Simulation summary

At the r²SCAN level, Ca2GeSi2 in C2/m (remark: metallic, and in good metals electrons carry most of the heat) shows a bulk over shear modulus of 1.78, a longitudinal sound speed of 5.43 km/s, a transverse sound speed of 3.08 km/s, a mean sound speed of 3.42 km/s, a Debye temperature of 360 K and a minimum lattice thermal conductivity of 0.81 W/(m K).
At the r²SCAN level, La5Mg8Ge8 in No. 12 shows an electrons per atom (filled shells, La 5d) of 2.2, a band centre from the Fermi level (filled shells, La 5d) of -2.71 eV, an electrons per atom (filled shells, La 4f) of 0.2, a band centre from the Fermi level (filled shells, La 4f) of -1.80 eV, an electrons per atom (filled shells, Ge 4s) of 1.5 and a band centre from the Fermi level (filled shells, Ge 4s) of -8.71 eV.